First-principles data

the reaction CH4* → CH3* + H* on Mo(110) precovered with 5.3 CH3 per nm², 1.12 nm² cell by harmonic transition-state theory on rev-vdW-DF2 (remark: this method missed its lab check on clean surfaces' barriers; the barrier may be too high, as the path starts above the reactants' lowest state) -> log10 of the forward rate constant in s⁻¹ (200 °C) 0.5, log10 of the forward rate constant in s⁻¹ (300 °C) 2.2, log10 of the forward rate constant in s⁻¹ (400 °C) 3.4, log10 of the backward rate constant in s⁻¹ (300 °C, per site at unit coverages) 4.6, log10 of the reaction probability per collision from the gas (300 °C, if the layer doesn't block it) -9.3
one N atom replacing one O atom in amorphous In-Ga oxide (In:Ga atomic ratio 1:5), O site, pre-defect bonds to Ga of 1.84/1.84/1.92 Å, EF = EC, vs. ½N2 and ½O2 by DD-PBE0 (remark: a learned potential made the glass; not checked against measurements, and a related check on crystals missed; one site in one model; includes a lasting rearrangement of the glass) -> formation energy (charge +1) 5.76 eV
clean TiC(100), MoCl5 adsorbed, 1.21 nm² supercell by transition-state theory on rev-vdW-DF2//r2SCAN+rVV10 (remark: not checked against measurements) -> Arrhenius activation energy of molecular desorption (250 °C) 3.90 eV, log10 of the rate constant of molecular desorption in s⁻¹ (150 °C) -27.1, log10 of the rate constant of molecular desorption in s⁻¹ (250 °C) -18.2, log10 of the rate constant of molecular desorption in s⁻¹ (350 °C) -12.2, log10 of the rate constant of molecular desorption in s⁻¹ (450 °C) -7.8
reaction Ni(Cp)* → Ni(cyclo[CCHCHCHCH])* + H* on Ni(111) by harmonic transition-state theory on r2SCAN+rVV10//rev-vdW-DF2 (remark: the same calculation in rev-vdW-DF2 missed its lab check on barriers; the barrier may be too low, as DFT didn't follow the whole path) -> log10 of the forward rate constant in s⁻¹ (200 °C) 6.7, log10 of the forward rate constant in s⁻¹ (300 °C) 7.6, log10 of the forward rate constant in s⁻¹ (400 °C) 8.3, log10 of the backward rate constant in s⁻¹ (300 °C, per site at unit coverages) 7.3
diamond-cubic Ge [#227], substitutional Ti atom, total magnetic moment 0 μB for q = 0 and 1 μB for q = -1 by HSE06 (remark: from an extrapolated curve; such barriers missed their lab check, and real ones can be far lower) -> classical capture barrier from the configuration-coordinate curves (electron capture at charge 0) 1.23 eV
reduced-density amorphous InGaZnO4 (ρ = 4.75 g cm⁻³), In atom (bonded to 5 O; 3.77 Å from the defect) at an O vacancy (charge +2; the missing O was bonded to 1 In, 1 Ga and 1 Zn; nearest metals In at 2.4 Å, Zn at 2.5 Å, Ga at 3.0 Å, Ga at 3.4 Å and Zn at 3.8 Å) by r2SCAN (remark: not checked against measurements; a learned potential made the glass; includes a lasting rearrangement of the glass; without the cell's charged background, about 0.2 eV higher per unit of positive charge; with the core hole its sign may differ) -> initial-state In 1s binding-energy shift (relative to its element's mean in the defect-free film) 0.11 eV, initial-state In 1s binding-energy shift (relative to the same atom without the defect) -0.09 eV
loss of one Cl atom from adsorbed Si2Cl6 to the surface, forming SiCl2SiCl3* and Cl*, on Si-terminated CoSi2(111) by rev-vdW-DF2 (remark: not checked against measurements) -> reaction energy (each species adsorbed separately) -0.92 eV
a-SiO2 (1 OH per 6 Si, Si36O75H6 supercell), reaction Si-O + H2 → Si-H + H-O of one molecule with one Si-O bond, one site chosen for a low-lying TS, d(Si–O) = 1.64 Å, ∠Si–O–Si = 120°, 4 O on the attacked Si, 2 Si on the leaving O by r2SCAN on r2SCAN+rVV10 geometries (remark: not checked against measurements; the glass is a bond-switching model) -> energy of the molecule beside the bond before it reacts (relative to the free gas and the empty glass) -0.04 eV
isolated neutral Ne–Nb atom pair, lowest state found, impact parameter b = 0, vs. Ecm by scalar-relativistic ωB97M-V (remark: not checked against measurements) -> distance of closest approach (at 1 eV) 1.963 Å, distance of closest approach (at 3 eV) 1.730 Å, distance of closest approach (at 10 eV) 1.459 Å, distance of closest approach (at 30 eV) 1.198 Å, distance of closest approach (at 100 eV) 0.903 Å, distance of closest approach (at 300 eV) 0.680 Å
corundum (Al2O3), Si-H pair (Si_Al–H_i), ground-state structure at each charge state q by r2SCAN (remark: the supercell may bias an open shell's anisotropy; not checked against measurements) -> lowest principal value of the elastic dipole (positive if it expands the crystal) (charge -1, Fermi level at the valence band top) 8.8 eV, middle principal value of the elastic dipole (positive if it expands the crystal) (charge -1, Fermi level at the valence band top) 20.2 eV, highest principal value of the elastic dipole (positive if it expands the crystal) (charge -1, Fermi level at the valence band top) 20.2 eV
the gas-phase dissociative ionization e⁻ + SiH(NH2)3 → Si(NH2)3⁺ + H + 2 e⁻ by ωB97M-V//ωB97X-D3(BJ) (remark: not checked against measurements) -> thermochemical threshold energy at 0 K 9.31 eV
Si–O bond-breaking reaction in H3PO4-assisted aqueous hydrolysis of a low-k organosilicate, modeled by the Si(CH3)(OH)2-OSi(OH)3 cluster, 1 M etchant, +3 explicit H2O, direct reaction, no adduct formed by ωB97M-V/SMD//B3LYP-D4 (remark: this method missed its lab check) -> electronic energy of the reactant complex relative to the separated reactants -64.7 kJ/mol, electronic energy of the transition state relative to the separated reactants (Si-O forms, Si-O breaks and 2 H transfers) 9.2 kJ/mol, electronic energy of the product complex relative to the separated reactants -42.3 kJ/mol
gaseous Ge3NH9 (SMILES [GeH3][N]([GeH3])[GeH3]), from the crystal with space group P-1, 2 formula units per primitive cell, hypothetical packing copied from the Si analogue by rev-vdW-DF2 -> dipole moment 0.02 D, lowest harmonic wavenumber 39 cm-1, mean Ge-N bond length 1.855 Å
reaction Sc(Me-amd)* → Sc* + Me-amd* on Sc/Si-terminated ScSi(010) (axes c < a < b), Me-amd: N,N'-dimethylacetamidinate by optB88-vdW//rev-vdW-DF2 (remark: the same calculation in rev-vdW-DF2 missed its lab check; the program warned about an electronic state) -> activation barrier from the adsorbed reactant 1.35 eV
amorphous Ir20Si80, melt-quenched by LDA on PBEsol geometries (remark: not fully relaxed; a learned potential made the glass) -> density of states at the Fermi level 0.26 states/(eV atom)
clean (111) surface of silicon in its 2×2 adatom reconstruction, reaction Ge2H6(g) → GeH3* + GeH3* (dissociative adsorption; GeH3 goes to the Si rest atom and GeH3 to the Si adatom) at an adatom and the nearest rest atom (bare Si and bare Si), 1.54 nm² surface cell by r2SCAN+rVV10 -> zero-point correction to the activation barrier (from the adsorbed state) -0.02 eV, zero-point correction to the transition-state energy (relative to the separated reactants) -0.02 eV, zero-point correction to the adsorption energy before reaction 0.00 eV, zero-point correction to the reaction energy (from the separated reactants to the product) 0.04 eV
zinc-blende ZnSe, H in an interstitial position, lowest-energy structure on the migration pathway by HSE06 (remark: not checked against measurements) -> lowest principal value of the elastic dipole (positive if it expands the crystal) (charge +1, Fermi level at the valence band top) 5.3 eV, middle principal value of the elastic dipole (positive if it expands the crystal) (charge +1, Fermi level at the valence band top) 5.3 eV, highest principal value of the elastic dipole (positive if it expands the crystal) (charge +1, Fermi level at the valence band top) 8.0 eV
B3 AlAs, O at the As position, 1E20 defects/cm3 of charge -1, O relaxes away from the ideal site, phonon scattering by carriers not included by HSE06 (partly with r2SCAN force constants) + T-matrix and Boltzmann transport (remark: the same calculation in r2SCAN missed its lab check on dopants that give free carriers; the defect's scattering is probably a little low) -> mean phonon-defect scattering rate (0.5 THz) 0.077 ns⁻¹, mean phonon-defect scattering rate (1 THz) 1.4 ns⁻¹, mean phonon-defect scattering rate (1.5 THz) 8.6 ns⁻¹, mean phonon-defect scattering rate (2 THz) 34 ns⁻¹, mean phonon-defect scattering rate (3 THz) 76 ns⁻¹, mean phonon-defect scattering rate (4 THz) 110 ns⁻¹
the second intermediate in the aqueous cleavage of the Si-O bond of Si(OSiH3)F2-OSiH3 (a cluster model of SiO2) by H3PO4 with H3O⁺, 3 further explicit waters, etchant at 1 mol/L, its parts already together, associative path; at this point: adduct by ωB97M-V/SMD//B3LYP-D4 -> Si-O Wiberg bond order (bond to the leaving group) 0.71, intrinsic atomic orbital charge on the central Si 1.99 e, intrinsic atomic orbital charge on the leaving O -1.01 e
clean ruthenium (0001) surface, ordered monolayer of the thiol C11H24S (R-SH → RS* + ½ H2, R = undecyl) by r2SCAN+rVV10 on rev-vdW-DF2 geometries (remark: this kind of calculation missed its lab check) -> packing density with the lowest energy per molecule (out of 3.97, 4.54 and 5.29) 3.97 molecules/nm²
Nb5Ga13 [#65], r2SCAN cell and atomic positions, with b > a > c by PBEsol + Boltzmann transport with a constant mean free path (remark: the same calculation in r2SCAN missed its lab check; so anisotropic that a polycrystal's value can lie far from the mean) -> ordinary weak-field Hall coefficient at 295 K (negative if electron-like) (field along a) 5.71 ×10⁻¹⁰ m³/C, ordinary weak-field Hall coefficient at 295 K (negative if electron-like) (field along b) 8.67 ×10⁻¹⁰ m³/C, ordinary weak-field Hall coefficient at 295 K (negative if electron-like) (field along c) 7.26 ×10⁻¹⁰ m³/C, ordinary weak-field Hall coefficient at 295 K (negative if electron-like) (averaged over directions) 7.21 ×10⁻¹⁰ m³/C
tetragonal BaTiO3, N at the O position, Wyckoff position 2c, coordinated by 2 Ti at an average distance of 1.99 Å by HSE06 (remark: the perfect host is probably unstable at 0 K; a charge may not be stable; the host's gap is unsure; not checked against measurements) -> transition level above valence band (+4/+3) 1.15 eV, transition level below conduction band (+4/+3) 2.22 eV, transition level above valence band (+3/+2) 1.38 eV, transition level below conduction band (+3/+2) 1.99 eV
reaction Ti(CH3)2Cp2(g) + 7/2 [AlI3]2(g) + 17/2 H2(g) → Al3Ti(s) + 2 AlCp(g) + 2 Al(CH3)I2(g) + 17 HI(g) by CCSD(T) with measured sublimation enthalpies and rev-vdW-DF2's formation energy of the solid -> reaction enthalpy at 298 K 21.34 eV
bond-switching model of amorphous SiO2 at normal density, one Ar atom, saddle point at a single cell's diffusion bottleneck, in an Si7O7 ring, centered 2.33 Å from the closest atom of the guest-free glass, closest contact d(Ar–O) = 2.62 Å by r2SCAN+rVV10 (remark: the glass is a bond-switching model) -> harmonic wavenumber of the guest with the glass held still (highest mode) 230 cm-1, harmonic wavenumber of the guest with the glass held still (2nd highest mode) 190 cm-1